{"formula": "Li4EuN2", "sg": "I4_1/amd", "xc": "r2SCAN", "ε_2^inter(3 eV)": 3.5, "ε_2^inter(5 eV)": 4.4}